| compound | method | interface energy [J/m²] |
|---|---|---|
| CdSe(0001) contacted by AuGa | r2SCAN meta-GGA | 0.38 |
| diamond(111) contacted by Al | r2SCAN meta-GGA | 2.75 |
| GaN(0001) contacted by VRh3 | r2SCAN meta-GGA | 1.38 |
| ScAg on Si(111) | r2SCAN meta-GGA | -0.20 |
| Si(001) contacted by Mo3Si, with segregated Zn | r2SCAN meta-GGA | 1.48 |
| ZrOs on Si(111) | r2SCAN meta-GGA | 0.66 |
| ZnO(000-1) contacted by VB | r2SCAN meta-GGA | -0.08 |
| IrTe2 on GaN(10-10) | r2SCAN meta-GGA | 1.64 |
| Si(110) contacted by Gd3Si5, with segregated Sr | r2SCAN meta-GGA | 0.60 |
| AlAs(001) contacted by Ti2AlC | r2SCAN meta-GGA | 0.51 |
| GaAs(001) contacted by Mo3Ge | r2SCAN meta-GGA | 1.14 |
| Ge(001) contacted by Sn | r2SCAN meta-GGA | 0.45 |
| ZrAl3 on InGaAs2(001) | r2SCAN meta-GGA | 0.74 |
| Zr on AlAs(001) | r2SCAN meta-GGA | -1.30 |
| AlGaAs2(001) contacted by Au3In | r2SCAN meta-GGA | 0.54 |
| Ge(111) contacted by Ti2Pd3 | r2SCAN meta-GGA | -0.02 |
| HfNi2Si2 on GaN(000-1) | r2SCAN meta-GGA | 0.57 |
| 6H-SiC(000-1) contacted by ScSe | r2SCAN meta-GGA | 1.29 |
| ZrRu on Si(110) | r2SCAN meta-GGA | 0.50 |
| Si(001) contacted by GdSi, with segregated Ge | r2SCAN meta-GGA | 0.77 |
| Au2Pb on diamond(001) | r2SCAN meta-GGA | 4.78 |
| ZnO(10-10) contacted by PdSn4 | r2SCAN meta-GGA | 0.06 |
| GaN(10-10) contacted by ZrZn2 | r2SCAN meta-GGA | 0.11 |
| AlP(110) contacted by TaCr2 | r2SCAN meta-GGA | 1.28 |
| Si(001) contacted by YB2 | r2SCAN meta-GGA | 0.98 |
| Ge(110) contacted by Pd3Sn | r2SCAN meta-GGA | 0.23 |
| HfSi on ZnTe(001) | r2SCAN meta-GGA | 1.06 |
| Ge(001) contacted by Pt2Ge | r2SCAN meta-GGA | -0.14 |
| 6H-SiC(000-1) contacted by V2Ga5 | r2SCAN meta-GGA | 1.72 |
| Ge(001) contacted by Re2P | r2SCAN meta-GGA | 1.48 |
| InGaP2(001) contacted by TaSi2 | r2SCAN meta-GGA | 1.36 |
| Ge(111) contacted by TiAl3 | r2SCAN meta-GGA | 0.87 |